Within LAK on r2SCAN geometries, an O atom (neighbours Zn at 1.97 Å (which has 3 O), Zn at 2.11 Å (3 O), In at 2.15 Å (5 O), In at 2.16 Å (5 O); 2.72 Å from the defect) at an O vacancy holding one H (charge +1; as H on metal; the missing O was bonded to 1 In and 3 Zn; nearest metals Zn at 1.9 Å, In at 1.9 Å, Zn at 2.0 Å, Zn at 3.1 Å and Zn at 3.2 Å) in low-density a-InGaZnO4 (ρ = 4.75 g/cm³) (remark: such values missed their lab check; a learned potential made the glass) is found to have a quadrupole coupling C_Q of ¹⁷O of 2.25 MHz and a field-gradient asymmetry η of 0.61.
The reaction Si2H6(g) + H* → Si2H5* + H2(g) (exchange with a surface group; the molecule's Si atom gives one of its own H atoms to the leaving group, and takes the surface's) at a surface Si atom at a step's edge on H-terminated Si(001)-(2×1) with nonrebonded SB steps (4.73 nm² slab cell) was studied in ωB97M-V//r2SCAN+rVV10 (remark: not checked against measurements), where its activation barrier (from the adsorbed state) equals 2.22 eV, its transition-state energy (relative to the separated reactants) equals 1.80 eV, its reverse barrier (from the adsorbed products) equals 1.97 eV and its overall barrier (largest rise from any state to a later one, desorption included) equals 2.22 eV.
Within RPBE, Ru substituting for Co at the coincidence interface of Si-terminated CoSi2(111) with β-Si3N4(0001) (one impurity atom per 0.49 nm², near-coincidence match of 4:1 surface cells, in-plane rotation 0°, misfit accommodated by straining Si3N4 -1.2% and -1.2%) (remark: not checked against measurements; an idealized interface, with no sites tried inside the Si3N4) is found to have a segregation energy from a substitutional site in bulk CoSi2 (negative if bound) (most stable site) of -0.92 eV.
Within harmonic transition-state theory on r2SCAN+rVV10//rev-vdW-DF2, cleavage of chlorine from surface-bound Ta(CH3)2Cl2, with Ta(CH3)2Cl and Cl both staying adsorbed, on Al3Ta(110) terminated by aluminum (remark: the same calculation in rev-vdW-DF2 missed its lab check on barriers) is found to have a log10 of the forward rate constant in s⁻¹ (200 °C) of 6.8, a log10 of the forward rate constant in s⁻¹ (300 °C) of 7.9, a log10 of the forward rate constant in s⁻¹ (400 °C) of 8.6 and a log10 of the backward rate constant in s⁻¹ (300 °C, per site at unit coverages) of 9.8.
free-standing monolayer MoSSe (Janus 2H) was studied in r2SCAN+rVV10 + spin-orbit coupling (remark: such values missed their lab check), where its valence band maximum relative to the vacuum level equals -5.82 eV.
Within LAK on r2SCAN geometries, a Ga atom (bonded to 4 O; 3.45 Å from the defect) at interstitial H (charge -1; as H on metal; nearest metals Zn at 1.6 Å, Zn at 1.7 Å, Ga at 2.3 Å, Zn at 2.8 Å and In at 3.1 Å) in amorphous phase of In-Ga-Zn-O with 1:3:6 cation stoichiometry (remark: such values missed their lab check; a learned potential made the glass; usually not the lowest form at this charge) is found to have a quadrupole coupling C_Q of ⁷¹Ga of -19.9 MHz.
ferroelectric t-BaTiO3(001) (P4mm) between (001)-oriented aluminum plates with no voltage across them (17 cation planes thick, ending in BaO, fcc Al strained to fit the film, abrupt single-domain model, planes counted from the interface that the polarization points away from) was studied in r2SCAN+rVV10 (remark: not checked against measurements; an electrode reconstructed), where its density of states at the Fermi level in cation plane 13 equals 0.012 per eV per cation, its density of states at the Fermi level in cation plane 14 equals 0.77 per eV per cation, its density of states at the Fermi level in cation plane 15 equals 0.0087 per eV per cation, its density of states at the Fermi level in cation plane 16 equals 0.65 per eV per cation and its density of states at the Fermi level in cation plane 17 equals 0.010 per eV per cation.
Within ωB97M-V//ωB97X-D3(BJ), the gas-phase dissociation SiH2(nPr)⁺ → SiH(nPr) + H⁺ (remark: not checked against measurements) is found to have a dissociation energy at 0 K of 9.40 eV.
Within CCSD(T)//ωB97X-D3(BJ), the gas-phase ion-pair formation e⁻ + CrO2(NH2)2 → CrO2(NH2)⁻ + NH2⁺ + e⁻ (remark: not checked against measurements; some of this molecule's thresholds have a large triples correction; a structure keeps a stray imaginary mode) is found to have a thermochemical threshold energy at 0 K of 12.11 eV.
Within B2GP-PLYP-D3(BJ)//ωB97X-D3(BJ), the gas-phase dissociative ionization e⁻ + GeMe3(StBu) → GeMe2(StBu)⁺ + CH3 + 2 e⁻ (remark: not checked against measurements) is found to have a thermochemical threshold energy at 0 K of 9.19 eV.
HfBr4 on beta-Si3N4 (0001) having 6.0 NH2/nm² plus 6.0 NH/nm² (non-dissociative adsorption, θ = 0.67 nm⁻²) was studied in RPBE-D3//r2SCAN+rVV10 (remark: not checked against measurements), where its adsorption energy (negative if bound) equals -1.21 eV.
wurtzite AlN with 16.7% Ca and 16.7% Si on the cation sublattice (film orientation (0001), +3% biaxial strain, single quasi-random Al32Ca8Si8N48 supercell, mono-domain) was studied in DFT (PBEsol) (remark: not checked against measurements), where its piezoelectric constant e33 equals 1.84 C/m², its piezoelectric constant e31 equals -0.37 C/m², its piezoelectric constant e15 equals -0.15 C/m² and its piezoelectric constant e31,f of a clamped film equals -1.17 C/m².
Within DFT (PBEsol), rock-salt AlN co-doped with 25 at.% Zn and 12.5 at.% Ta (cation basis) (relaxed lattice parameters and positions (zero stress), one Al30Zn12Ta6N48 SQS, no configurational averaging) (remark: not checked against measurements) is found to have a lattice constant a of 4.181 Å.
Within ωB97M-V//ωB97X-D3(BJ), the gas-phase dissociation SOCl2⁻ → SCl2⁻ + O (remark: not checked against measurements) is found to have a dissociation energy at 0 K of 4.80 eV.
Within RPBE//rev-vdW-DF2, NH2* on Pt(111) (simulation cell of 1.29 nm² in the surface plane) (remark: a forced packing, past saturation; the thin slab's top layer has slid) is found to have a mean formation energy per adsorbate (14.8 per nm², against NH3(g) and H2(g)) of 1.90 eV.
Within hybrid DFT (HSE06), the V_O–B_Si pair in α-quartz O2Si (charge 0, spin 1/2, about C1 symmetry, nucleus: O with 2 Si at 1.61 to 1.62 Å, 1.62 Å from the atom with the most spin, the lower in isotropic coupling's size of 2 such) is found to have an isotropic ¹⁷O hyperfine coupling a of -91.5 MHz, an axial ¹⁷O hyperfine coupling b (A∥ = a + 2b) of -7.24 MHz, a quadrupole coupling eQVzz/h of ¹⁷O of -5.50 MHz, a field-gradient asymmetry η of 0.19, a net spin on the atom (in its Voronoi cell) of 0.053 electrons and a net s spin on the atom (in its PAW sphere) of 0.010 electrons.
Within HSE06+rVV10 on r2SCAN+rVV10 geometries, single Ag atom on freestanding pristine monolayer GaS (remark: the same calculation in r2SCAN+rVV10 missed its lab check) is found to have a binding energy (at its deepest site, against the free atom, positive if bound) of 0.39 eV and an energy relative to the free atom (at the transition state for passing through) of 0.81 eV.
Within rev-vdW-DF2, CH3CH(CH3)NCHCO adsorbed on Ni(111) is found to have a net Bader charge on the adsorbate of -0.57 e, a work function change on adsorption (one adsorbate per 0.85 nm²) of -1.20 eV and a highest harmonic wavenumber of the adsorbate of 3020 cm-1.
The band of the Si-Ge stretch of GeH3 bonded to Si (mixed with the motion of the slab's own bonds; one mode per cell) at the reacting site after the step GeH4(g) → GeH3* + H* (at the two atoms of one dimer (bare Si and bare Si)) on clean Si0.5Ge0.5(001)-2×1 (2.5 nm² cell) was studied in DFT (PBEsol) (remark: the product may have lower forms), where its mean length of the stretching bonds equals 2.375 Å.
The reaction BuCCH → C6H9* + H* (by C-H scission; BuCCH = 1-hexyne) on a-Al2O3 slab with 7.2 surface OH per nm² (lateral cell area: 1.11 nm²) was studied in rev-vdW-DF2//r2SCAN+rVV10 (remark: r2SCAN+rVV10 missed its lab check on barriers; a lower path may exist; includes a surface proton's move; one patch of a glass that a learned potential made; the slab has a lower form), where its activation barrier (from the adsorbed state) equals 1.27 eV.
heavily doped Si (Fd-3m) with B substituting for 1.85% of the host atoms (9.2×10²⁰ cm⁻³) (periodically doped with neutral impurities, r2SCAN cell parameters from before doping, excluding SOC) was studied in LAK on r2SCAN geometries (remark: not checked against measurements), where its Fermi level below the valence band edge equals 0.282 eV and its Fermi level below the conduction band edge equals 1.403 eV.
regular O atom near the a-HfO2/a-In2O3 interface (6.5 Å into the amorphous In2O3 from interface 2, total charge +1, reaction: O-H → H on another O, sought towards the channel's middle) was studied in DFT (r2SCAN) (remark: one path at one site in one model; may include a change elsewhere in the stack; a doubtful saddle; no saddle lies above both ends; only H's modes are counted; not checked against measurements), where its zero-point correction to the forward barrier (with hydrogen) equals 0.000 eV, its zero-point correction to the forward barrier (with deuterium) equals 0.000 eV, its zero-point correction to the reverse barrier (with hydrogen) equals -0.001 eV, its zero-point correction to the reverse barrier (with deuterium) equals -0.001 eV, its zero-point correction to the reaction energy (with hydrogen) equals 0.001 eV and its zero-point correction to the reaction energy (with deuterium) equals 0.001 eV.
the Mg–W pair (neutral atoms, isolated) (lowest-energy electronic solution found, vs. two non-interacting atoms) was studied in scalar-relativistic Hartree-Fock (remark: not checked against measurements; lacks spin-orbit coupling, which matters here), where its interaction energy (1.5 Å apart) equals 17.74 eV, its interaction energy (1.6 Å apart) equals 12.75 eV, its interaction energy (1.8 Å apart) equals 6.703 eV, its interaction energy (2 Å apart) equals 3.475 eV, its interaction energy (2.2 Å apart) equals 1.710 eV and its interaction energy (2.4 Å apart) equals 0.752 eV.
Within r2SCAN+rVV10//rev-vdW-DF2, CHOH(ads) → HCO(ads) + H(ads) on the Ru(10-15) surface (remark: the same calculation in rev-vdW-DF2 missed its lab check) is found to have an activation barrier from the adsorbed reactant of 0.67 eV.
Within r2SCAN+rVV10, Gd,F-codoped t-ZrO2 (P42/nmc) with 3.12% Gd on the cation sublattice and 1.56% F on the anion sublattice (relaxed lattice parameters and positions (zero stress), one Zr31GdO63F SQS, no configurational averaging) (remark: not checked against measurements) is found to have a Hill bulk modulus of 190 GPa and a Hill shear modulus of 75 GPa.
Within r2SCAN+rVV10, tetrakis(dimethylamido)hafnium adsorbed on a full inhibitor layer of aniline (bound by aniline + OH* → C6H6N* + H2O; 3.6 per nm²) on wurtzite CoO(0001) with 5.7 bridging OH per nm² (a model of cobalt's native oxide) (1.40 nm² cell) (remark: not checked against measurements) is found to have a molecular adsorption energy (negative if bound) of -0.81 eV.
The coherent twin boundary on (111) in AlSb (#216) (rotational twin, 2% biaxial compressive strain in-plane) was studied in PBEsol on r2SCAN geometries (remark: not checked against measurements), where its fault energy equals 4.2 mJ/m².
an isolated pair of neutral Ca and In atoms (lowest electronic state found, relative to the separate atoms) was studied in scalar-relativistic r2SCAN (remark: not checked against measurements), where its interaction energy (0.25 Å apart) equals 10133.9 eV, its interaction energy (0.3 Å apart) equals 6698.7 eV, its interaction energy (0.35 Å apart) equals 4512.5 eV, its interaction energy (0.4 Å apart) equals 3167.3 eV, its interaction energy (0.45 Å apart) equals 2297.0 eV and its interaction energy (0.5 Å apart) equals 1713.4 eV.
The reaction Ge2H6(g) → GeH3* + GeH3* (dissociative adsorption) at the two atoms of one dimer (bare Si and bare Si) on H-terminated Si(001)-(2×1) apart from the reaction site, with one C atom in the nearest equivalent top-layer site not bonded to the reaction site (2.36 nm² slab cell) was studied in HSE06-D3(BJ)//r2SCAN+rVV10 with a ωB97M-V cluster correction (remark: not checked against measurements), where its adsorption energy before reaction (negative if bound) equals -0.56 eV.
Within B2GP-PLYP-D3(BJ)//ωB97X-D3(BJ), the gas-phase dissociative electron attachment e⁻ + RhCp(CO)(SMe2) → RhCp(SMe2)⁻ + CO (remark: not checked against measurements) is found to have a thermochemical threshold energy at 0 K of 1.83 eV.
the gas-phase dissociation As(OMe)2⁺ → As(OMe) + OCH3⁺ (rearranged) was studied in ωB97M-V//ωB97X-D3(BJ) (remark: not checked against measurements), where its dissociation energy at 0 K equals 3.26 eV.
An In atom (neighbours O at 2.05, 2.10, 2.11, 2.11 and 2.18 Å; nearest metal In at 3.20 Å; 2.25 Å from the defect) at an O vacancy (charge +2; the missing O was bonded to 1 In and 2 Ga; nearest metals Ga at 2.0 Å, Ga at 2.1 Å, In at 2.2 Å, Ga at 3.2 Å and In at 3.2 Å) in amorphous In-Ga oxide (In:Ga = 3:1) was studied in DFT (r2SCAN) (remark: such values missed their lab check, which had only other elements; a learned potential made the glass), where its quadrupole coupling C_Q of ¹¹⁵In equals 180 MHz and its field-gradient asymmetry η equals 0.44.